Computed values

* Zn4STe2Se (space group Pm): HSE06 (remark: doubtful: it includes the strain energy of another functional's geometry) enthalpy of mixing ΔH_mix from the R3m end members Zn4STe3 and Zn4SSe3 9.979 meV/atom